We ran r²SCAN+D3(BJ) on CClN (space group I4mm) and found that its formation energy is 0.31 eV/atom.